orthorhombic LaMn₂Ge₂N (Cmmm), +2% isotropic strain within the (001) plane; optB86b-vdW; D(E) averaged from about 0.4 eV below to about 0.4 eV above EF 0.676 states/eV per atom; maximum site-projected spin moment 2.288 Bohr magnetons
monoclinic Sc₆As₂PS₃ (C2/m); HSE06; D(E) averaged from about 0.4 eV below to about 0.4 eV above EF 0.323 states/eV per atom
tetragonal Hf₂Ru (P4/mmm); HISS; D(E) averaged from about 0.4 eV below to about 0.4 eV above EF 0.510 states/eV per atom
tetragonal Hf₄Nb₄NiPd₃ (I4mm); PBEsol; D(E) averaged from about 0.4 eV below to about 0.4 eV above EF 0.778 states/eV per atom; VRH shear modulus G 57.25 GPa; polycrystalline Young's modulus (Hill) 153.5 GPa; ΔE_mix vs. P4/nmm HfNbPd and P4/nmm HfNbNi 8.478 meV/atom; ν (Hill average) 0.340; polycrystalline longitudinal elastic wave velocity vl 4.498 km/s
monoclinic TiV₃Mo₂Ru₂N₄ (C2); PBEsol (remark: doubtful: it relaxed to a cell whose proportions differ from the given one's by over 8%); D(E) averaged from about 0.4 eV below to about 0.4 eV above EF 0.686 states/eV per atom; VRH shear modulus G 101.0 GPa; polycrystalline Young's modulus (Hill) 266.2 GPa; highest zone-center phonon frequency of the computed cell 712.4 cm^-1; ΔE_mix vs. Imm2 Ti₂MoRuN₂ and Imm2 V₂MoRuN₂ 5.360 meV/atom; ν (Hill average) 0.318
triclinic AgSO₄ (P1̄), -3% isotropic strain within the (010) plane; WC; D(E) averaged from about 0.4 eV below to about 0.4 eV above EF 0.341 states/eV per atom; E(ε) − E(0) 4.049 meV/atom; mean biaxial stress (tension positive) -1.599 GPa
monoclinic CdSc₂In (C2/m); LAK; D(E) averaged from about 0.4 eV below to about 0.4 eV above EF 0.680 states/eV per atom
cubic Ni₃PdSi₈ (Pm3̄m); PBEsol; D(E) averaged from about 0.4 eV below to about 0.4 eV above EF 0.289 states/eV per atom; highest zone-center phonon frequency of the computed cell 414.4 cm^-1; ΔE_mix vs. Fm3̄m NiSi₂ and Fm3̄m PdSi₂ 13.10 meV/atom
monoclinic Sr₂PdPtSb₂ (Pc), fixed Sr₂PdPtAs₂ cell; SOGGA; D(E) averaged from about 0.4 eV below to about 0.4 eV above EF 0.395 states/eV per atom
orthorhombic SrMgPdSnGe (C222₁); optB86b-vdW; D(E) averaged from about 0.4 eV below to about 0.4 eV above EF 0.410 states/eV per atom
monoclinic Pt₃Te₂Se₄ (Cm); LDA; D(E) averaged from about 0.4 eV below to about 0.4 eV above EF 0.339 states/eV per atom
MnCo3Ga2 (P2/m); r2SCAN+rVV10; D(E) averaged from about 0.4 eV below to about 0.4 eV above EF 0.657 states/eV per atom; spin polarisation in the vicinity of the Fermi level -2.65 %; maximum site-projected spin moment 3.328 Bohr magnetons
trigonal Ge₅S₂Se₆Te₂ (P3m1); rVV10; D(E) averaged from about 0.4 eV below to about 0.4 eV above EF 0.472 states/eV per atom
VGe2 (P6222); LDA; D(E) averaged from about 0.4 eV below to about 0.4 eV above EF 0.532 states/eV per atom
cubic Co₂Sn₃Ge (Pn3̄m); LDA; D(E) averaged from about 0.4 eV below to about 0.4 eV above EF 0.610 states/eV per atom; ΔE_mix vs. Fm3̄m CoSn₂ and Fm3̄m CoGe₂ 45.54 meV/atom
Zn2HgGe3As6 (C2); optPBE-vdW; D(E) averaged from about 0.4 eV below to about 0.4 eV above EF 0.188 states/eV per atom
orthorhombic NbS (Cmcm); r2SCAN; D(E) averaged from about 0.4 eV below to about 0.4 eV above EF 0.610 states/eV per atom
cubic PdC₂ (Pa3̄), fixed PdN₂ cell; SCAN+rVV10; D(E) averaged from about 0.4 eV below to about 0.4 eV above EF 0.286 states/eV per atom
tetragonal Mg₆CdZnSe₈ (P4/mmm), fixed Mg₆CdZnS₈ cell; r2SCAN (remark: doubtful); D(E) averaged from about 0.4 eV below to about 0.4 eV above EF 0.037 states/eV per atom
orthorhombic In₅NAs₄ (Imm2); r2SCAN; D(E) averaged from about 0.4 eV below to about 0.4 eV above EF 0.043 states/eV per atom
cubic Mg₄Au₄GaHg₃ (P4̄3m); PBEsol (remark: doubtful); D(E) averaged from about 0.4 eV below to about 0.4 eV above EF 0.421 states/eV per atom
orthorhombic TiIrSi (Pnma); r2SCAN+rVV10; D(E) averaged from about 0.4 eV below to about 0.4 eV above EF 0.610 states/eV per atom
monoclinic Cd₃N₂ (C2/m), fixed Ca₃N₂ cell; optPBE-vdW; D(E) averaged from about 0.4 eV below to about 0.4 eV above EF 0.225 states/eV per atom
cubic MoSTe (F4̄3m); PBEsol; D(E) averaged from about 0.4 eV below to about 0.4 eV above EF 0.648 states/eV per atom